First-principles data

[HSE06-D3(BJ)//r2SCAN+rVV10] (101) face of α-cristobalite (SiO₂) bearing 4.9 chlorine atoms per square nanometer, inhibitor layer of aniline (bound by aniline + Cl* → C6H6N* + HCl), 1.63 nm² periodic slab model (remark: r2SCAN+rVV10 missed its lab check on layers' densities and losses; this layer may not form): number of molecules per unit area at saturation (until sites run out or further molecules gain over 0.5 eV less than the first) = 4.9 molecules per nm²
[ωB97M-V//r2SCAN+rVV10] amorphous Al₂O₃ with 7.2 OH/nm², inhibitor layer of 1,3-dimethylimidazol-2-ylidene (bound by IMe → IMe*), 1.11 nm² periodic slab model (remark: r2SCAN+rVV10 missed its lab check on layers' densities and losses; one more molecule would fit; one patch of a glass that a learned potential made; the slab has a lower form): number of molecules per unit area at saturation (until sites run out or further molecules gain over 0.5 eV less than the first) = 0.9 molecules per nm²